Computed values

At the DFT-r2SCAN level, TiMoPtAl [No. 47] shows an electron-phonon coupling constant λ of 0.714 and an electrons' mean free path at 300 K of 2.861 nm. At the DFT-PBEsol level, Cu$_5$ZnAl$_2$ [No. 65] (keeping the Ni$_5$ZnAl$_2$ lattice) shows an electron-phonon coupling constant λ of 0.206 and an electrons' mean free path at 300 K of 26.10 nm. At the DFT-r2SCAN level, Ta$_3$Ru [No. 63] shows an electron-phonon coupling constant λ of 0.287 and an electrons' mean free path at 300 K of 11.58 nm. Experimentally, unstrained Zr (hcp, P63/mmc) has an electron–phonon coupling constant of 0.41. According to DFT-r2SCAN, hexagonal close-packed Zr (under +1.5% shear between [11-20] and [0001]) has an electron-phonon coupling constant λ of 0.544 and an electrons' mean free path at 300 K of 3.817 nm. According to DFT-PBEsol, YAu [No. 63] has an electron-phonon coupling constant λ of 0.355 and an electrons' mean free path at 300 K of 6.388 nm. According to DFT-PBEsol, beta-Ti$_3$Au has an electron-phonon coupling constant λ of 0.392 and an electrons' mean free path at 300 K of 3.873 nm. At the DFT-r2SCAN level, WMo$_2$C$_3$ [No. 8] shows an electron-phonon coupling constant λ of 0.178 and an electrons' mean free path at 300 K of 22.00 nm. At the DFT-r2SCAN level, Ti$_4$W$_3$Al [No. 47] shows an electron-phonon coupling constant λ of 0.909 and an electrons' mean free path at 300 K of 2.528 nm.